At the CCSD(T)//ωB97X-D3(BJ) level, the reaction PbBr$_{2}$(g) + e⁻ → PbBr⁺(g) + Br⁻(g) + e⁻ (remark: not checked against measurements) shows a thermochemical threshold at 0 K of 6.90 eV.
At the PBE0-D3(BJ)/SMD//B3LYP-D4 with no outer waters level, ligand substitution in aqueous medium ([Ti(OH)$_{4}$(H$_{2}$O)$_{2}$] + C$_{4}$H$_{6}$O$_{5}$ ⇄ [Ti(C$_{4}$H$_{3}$O$_{5}$)(OH)(H$_{2}$O)$_{2}$] + 3 H$_{2}$O) (ligand, in any protonation state: L-malate) (remark: not checked against measurements, and ωB97M-V/SMD's mean absolute error on binding constants is 8.1 log units) shows a log_10 K (25 °C) of 11.8.
At the transition-state theory on RPBE with PBEsol's prefactor level, an individual Ir adatom at the Ru(0001) B-step with triangular microfacets (remark: the same calculation in r2SCAN+rVV10 missed its lab check on barriers; the prefactor is assumed, and may be tenfold off) shows an exchange rate per path for step descent at 25 °C of 1200 s⁻¹, an exchange rate per path for step descent at 100 °C of 91000 s⁻¹, an exchange rate per path for step descent at 250 °C of 1.3e+07 s⁻¹ and an exchange rate per path for step descent at 400 °C of 2e+08 s⁻¹.
At the HSE06 on r2SCAN geometries level, an extra Mo atom in hydrogenated amorphous silicon nitride (SiN:H) with 20% H (charge +2, Fermi level at mid-gap, mean over cells' lowest sites) (remark: not checked against measurements; the glass is a bond-switching model; the glass settled further in some cells) shows a dissolution energy with respect to a free Mo atom of -1.44 eV.
At the r2SCAN+rVV10//rev-vdW-DF2 level, CN adlayer on the Si/Ti-terminated Ti$_{5}$Si$_{3}$(0001) surface (cell cross-section 1.44 nm^2) (remark: not checked against measurements; the surface itself rearranges; at best metastable in rev-vdW-DF2; lies above a mixture of thinner and denser layers in rev-vdW-DF2; run without spin, with rev-vdW-DF2's change with spin added) shows an E$_{f}$/adsorbate (mean) at 10.4 per nm², gas references CH$_{4}$, NH$_{3}$ and H$_{2}$ of 2.42 eV.
At the B3LYP-D4/C-PCM level, the second transition state in the aqueous oxidation of the Ge-Si bond of Ge(OH)2F-SiH3 (a cluster model of SiGe) by peracetic acid (3 further explicit waters, etchant at 1 mol/L, multistep oxidation; at this point: Si-O forms, Ge-Si breaks, O-O breaks and H transfer) shows a Ge-Si bond distance (bond to the leaving group) of 2.381 angstrom and an unsigned wavenumber of the imaginary mode of 60 cm-1.
According to RPBE//rev-vdW-DF2, SiH$_{2}$Br$_{2}$* dissociation to SiHBr$_{2}$* + H* over the hexagonal MoSi$_{2}$(10$\bar{1}$1) surface with Si termination (remark: the saddle is mainly another motion than the bond's breaking; further bonds break past the saddle) has a transition-state energy relative to the gas-phase reactant of 0.56 eV.
According to r²SCAN, an O atom (bonded to 1 In, 1 Ga and 2 Zn; 3.18 Å from the defect) at an O vacancy (charge +2; the missing O was bonded to 1 Ga and 2 Zn; nearest metals Zn at 2.0 Å, Zn at 2.0 Å, Ga at 2.6 Å, Ga at 2.9 Å and In at 3.7 Å) in InGaZnO$_{4}$ (amorphous) (remark: not checked against measurements; a learned potential made the glass; includes a lasting rearrangement of the glass; without the cell's charged background, about 0.2 eV higher per unit of positive charge; with the core hole its sign may differ) has an O 1s binding energy shift without final-state effects, relative to the O average in the defect-free film of 0.55 eV and a defect-induced initial-state shift in the O 1s binding energy of the same atom of 0.10 eV.
At the binary-encounter-Bethe (BEB) theory on Hartree-Fock orbitals with an ωB97M-V threshold level, gaseous Te(OMe) (name: methoxotellurium) (remark: not checked against measurements) shows a total electron-impact ionization cross section at 10 eV of 0.444 Å², a total electron-impact ionization cross section at 12 eV of 1.19 Å², a total electron-impact ionization cross section at 15 eV of 2.37 Å², a total electron-impact ionization cross section at 20 eV of 4.27 Å², a total electron-impact ionization cross section at 30 eV of 6.94 Å² and a total electron-impact ionization cross section at 50 eV of 8.88 Å².
At the r2SCAN+rVV10 level, the etch step Cl2(g) → 2 Cl (each on 1 Ge) (Cl2 breaking its Cl-Cl bond) on bare Ge(100), with buckled dimers (p(2×2)) (1.28 nm² cell) (remark: not checked against measurements; no saddle was found) shows an E$_{a}$ from the initial state of the path of 0.00 eV.
At the r²SCAN level, layered hexagonal phase of ZnO with a magnesium cation fraction of 66.7%, constrained to stay flat (epitaxial constraint: wurtzite-phase (0001), biaxial strain +1%, single quasirandom configuration, Mg$_{32}$Zn$_{16}$O$_{48}$) (remark: not checked against measurements) shows a unit-cell dimension a of 3.296 angstrom and a c-axis lattice parameter of 4.463 angstrom.
According to ωB97X-D3(BJ), gaseous BS⁻ (singlet, anion of: boron monosulfide) has a Hirshfeld partial charge on boron of -0.47 e and a Hirshfeld partial charge on sulfur of -0.53 e.
According to r2SCAN on r2SCAN+rVV10 geometries, an N atom (in C12H29HfN3; bonded to 2 C and Hf; N-C 1.38 to 1.46 Å, N-Hf 2.10 Å) of the adsorbed product of the step O-Hf(NEt2)3* + H → O-Hf(NEt2)2(NEtCHMe)* + H2 (earlier: Hf(NEt2)4 binds at O-H and loses NEt2 as HNEt2) on α-cristobalite SiO2(101) with 4.9 single silanols per nm² (coverage 0.61 per nm²) (remark: the product may have lower forms) has a net Bader charge of the nitrogen atom in the ground state of -1.32 e, a final-state Bader charge of N, including the core-hole charge of -1.21 e, a ground-state local spin moment of N of 0.11 μ_B, an on-site spin magnetic moment μ$_{s}$ of N (XPS final state, with core hole) of 0.07 μ_B and an increase in the adsorbate's Bader electron population with the core hole (an overestimate of the charge transfer) of 0.14.
According to ωB97M-V/C-PCM//B3LYP-D4, the reaction in water of the NH$_{2}$O⁻ anion with the silicon nitride model compound Si(NH$_{2}$)$_{2}$F-NHSiH$_{3}$ to break the Si–N bond (microsolvated by 3 extra waters, 1 mol/L etchant, associative route) (remark: this method missed its lab check) has a complexation free energy at 25 °C (reactant complex minus separated reactants) of 20.3 kJ/mol, a G(TS1) − G(separated reactants) for Si–O formation at 25 °C of 37.3 kJ/mol, a free energy of intermediate 1 (adduct) at 25 °C with respect to the separated reactants of -20.8 kJ/mol, a free energy of the hydrogen-transfer transition state TS2 with respect to the isolated reactants at 25 °C of -4.7 kJ/mol, a G(INT2, adduct) − G(separated reactants) at 25 °C of -10.4 kJ/mol and a ΔG(isolated reactants → TS3) at 25 °C with the Si-O bond forming in TS3 of 36.1 kJ/mol.
According to HSE06 on r2SCAN geometries, a Ga atom (bonded to 4 O; 2.35 Å from the defect) at interstitial H (charge -1; as H on metal; nearest metals In at 1.8 Å, Ga at 2.4 Å, Zn at 2.6 Å, Zn at 2.7 Å and Ga at 3.3 Å) in a-In–Ga–Zn–O with cation ratio In:Ga:Zn = 1:1:4 (remark: such values missed their lab check; a learned potential made the glass; usually not the lowest form at this charge) has a NQCC C_Q for Ga-71 of -26.5 MHz.
At the scalar-relativistic Hartree-Fock level, an isolated neutral In–In atom pair (lowest electronic state found, relative to the separated-atom limit) (remark: not checked against measurements) shows an interaction potential at an internuclear distance of 0.35 Å of 9079.3 eV, an interaction potential at an internuclear distance of 0.4 Å of 6292.5 eV, an interaction potential at an internuclear distance of 0.45 Å of 4569.5 eV, an interaction potential at an internuclear distance of 0.5 Å of 3412.5 eV, an interaction potential at an internuclear distance of 0.6 Å of 1949.6 eV and an interaction potential at an internuclear distance of 0.7 Å of 1127.7 eV.